A Si atom (bonded to 1 H at 1.69 Å and 4 Si at 2.34 to 2.49 Å; bonded to the added H; 7.8 Å into the Si from the other interface) at interstitial H (charge -1; 8.9 Å into the Si from the interface) in a stack of (001)Si/SiO2 structure (model no. 3) was studied in HSE06 ΔSCF (remark: atoms' shifts narrowly missed their lab check; one small model of the interface; the frozen core made Si's shifts 12% too large in test molecules), where its Si 2p binding energy minus its mean over interior atoms of the silicon without the defect equals -0.48 eV. Within HSE06 ΔSCF, a Si atom (bonded to 3 C at 1.86 to 1.88 Å; 0.0 Å from the defect's centre; 0.4 Å into the 4H-SiC from the interface) at a Si dangling bond (backed by three C) (charge 0; spin moment 1 μB; 0.4 Å into the 4H-SiC from the interface) in a stack of SiO2 on (1-100) 4H-SiC (remark: atoms' shifts narrowly missed their lab check; one small model of the interface; the mean of any spin-split line; the frozen core made Si's shifts 12% too large in test molecules) is found to have a defect-induced shift in the Si 2p binding energy of the same atom of -0.01 eV.